First-principles data

When AgPtGa₈ (space group C222) is calculated with DFT-PBEsol, the mean bond length at the Ag site for 8-fold coordination is 2.643 Å.